Simulation summary

r2SCAN+rVV10 predicts that Cr<sub>4</sub>W<sub>2</sub>GeSi (P4/mmm, No. 123) has a net magnetic moment of 0.51 μB/atom.
TASK gives the (1 0 0) surface of Pd<sub>2</sub>PuSi<sub>2</sub> (I4/mmm, No. 139) (8.1 Å thick film) (remark: not the ground state) a net magnetic moment of 1.19 μB/atom.
PBEsol predicts that the (110) surface of Co5Si (P4/mmm) (9.1 Å film) has a net magnetic moment of 1.09 μB/atom.
PBEsol gives the (1 0 0) surface of BiVO<sub>3</sub> (Pnma, No. 62) (11.2 Å thick film) a net magnetic moment of 0.39 μB/atom.
HISS gives the (1 1 0) surface of CuNiCo (P4mm, No. 99) (3.5 Å thick film) a net magnetic moment of 0.98 μB/atom.
PBEsol+SOC predicts that the (110) surface of TiRuFeGe (F-43m) (4.2 Å film) has a net magnetic moment of 0.34 μB/atom.
r2SCAN predicts that NiRbCsCl<sub>5</sub> (Imm2, No. 44) has a net magnetic moment of 0.12 μB/atom.
optB86b-vdW gives Au<sub>6</sub>Pd<sub>3</sub>Mn<sub>2</sub> (C2/m, No. 12) a net magnetic moment of 0.77 μB/atom.
r2SCAN+rVV10 gives the (1 1 0) surface of Ni<sub>2</sub>PdPtFe<sub>2</sub> (P4/mmm, No. 123) (11.1 Å thick film) a net magnetic moment of 1.41 μB/atom.
r2SCAN gives the (10-10) surface of FeMnAs (P-62m, No. 189) (10.7 Å thick film) a net magnetic moment of 1.82 μB/atom.
HISS gives Fe4Pd4Ni (I4/mmm) a net magnetic moment of 1.68 μB/atom.
AM05 gives Ru<sub>3</sub>Sr<sub>2</sub>O<sub>8</sub> (C2/m, No. 12) a net magnetic moment of 0.09 μB/atom.
PBEsol predicts that the (001) surface of Eu5Pd2 (C2/c) (11.4 Å film) has a net magnetic moment of 5.12 μB/atom.
r2SCAN+rVV10 predicts that the (1 0 0) surface of Pt<sub>2</sub>MnSc (I4/mmm, No. 139) (4.1 Å thick film) has a net magnetic moment of 1.18 μB/atom.
r2SCAN+rVV10 gives CoMg<sub>2</sub>Br<sub>6</sub> (P-31m, No. 162) a net magnetic moment of 0.33 μB/atom.
PBEsol predicts that the (1 0 0) surface of VZnO<sub>3</sub> (Pnma, No. 62) (7.7 Å thick film) has a net magnetic moment of 0.20 μB/atom.
r2SCAN gives the (1 1 0) surface of SnRuVTi (F-43m, No. 216) (11.1 Å thick film) a net magnetic moment of 0.75 μB/atom.
r2SCAN gives a (100) film of FeIrB (about 8 Å thick (on the ordered crystal's own axes), with Ru for the outermost Fe) a net magnetic moment of 0.84 μB/atom.
PBEsol gives the (1 1 1) surface of Cu3Au-type Pd<sub>3</sub>Mn (4.4 Å thick film) a net magnetic moment of 1.20 μB/atom.
PBEsol gives the (0 1 0) surface of wolframite-type nickel(II) tungstate (5.6 Å thick film) (remark: not the ground state) a net magnetic moment of 0.33 μB/atom.
PBEsol gives the (0001) surface of NiCo<sub>2</sub>Ta (R-3m, No. 166) (18.5 Å thick film) a net magnetic moment of 0.22 μB/atom.
PBEsol+SOC predicts that the (100) surface of YFeSi (P4/nmm) (6.0 Å film) has a net magnetic moment of 0.40 μB/atom.
r2SCAN predicts that CePdIn4 (Cmcm) has a net magnetic moment of 0.20 μB/atom.
PBEsol gives Cr5Fe3 (Cmmm) a net magnetic moment of 0.74 μB/atom.